Q: What does PBEsol give for a (101) slab of Cs2TeCl4I2 (#139) (slab thickness = 12.5 Å)?
A: The electron affinity is 3.78 eV.

Task: estimate the r2SCAN result for HfTaNi6 (#187).
Answer: unit-cell parameter a 5.156 Å and lattice parameter c 4.261 Å

Q: What does LDA give for Co on the Au site (6-fold site) in ordered AuBr0.5I0.5 (#67) (substituted fraction x = 1/16)?
A: The net spin magnetisation per cell is 2.001 μB and the maximum local spin moment is 1.817 μB.

Task: estimate the MS-PBEl result for Hf3MoC4 (P-1).
Answer: DOS within ~0.4 eV of E_F 0.314 states/eV per atom

Task: estimate the r2SCAN+rVV10 result for the (001) surface of YNi4Sn6 (I-42m) (9.3 Å film).
Answer: computed energy band gap 0.00 eV

Task: estimate the r2SCAN result for Ge on the Ga site in NiGaSn (#216) (substituted fraction x = 1/8).
Answer: unit-cell parameter a 5.919 Å, average nearest-neighbor distance at the 4-coordinate dopant site 2.546 Å and change in average atomic volume 0.413 %

Task: estimate the PBEsol result for a (001) slab of Ca8PN4 (#216) (slab thickness = 5.2 Å) (remark: doubtful).
Answer: vacuum work function 2.32 eV

Task: estimate the PBEsol result for a neutral Pt interstitial in Pt3CuAl6 (#156) (40-atom supercell, elemental reference states).
Answer: E_form -1.61 eV

Q: What does r2SCAN+SOC give for a neutral Au antisite on the Cu site (next to 1 Au and 11 Cu) in AuCu4 (#71) (35-atom simulation cell)?
A: The DOS within ~0.4 eV of E_F is 0.281 states/eV per atom.

Q: What does r2SCAN+SOC give for Bi on the Pd site in C11b Ti2Pd (substituted fraction x = 1/9)?
A: The DOS within ~0.4 eV of E_F is 0.779 states/eV per atom.

Q: What does HSE03 give for a (100) slab of Ca8Mg2In (#44) (slab thickness = 8.2 Å)?
A: The DOS within ~0.2 eV of E_F is 0.851 states/eV per atom.

Q: What does PBEsol give for a (100) slab of WMo10 (#12) (slab thickness = 9.5 Å)?
A: The surface energy γ is 3.37 J m-2.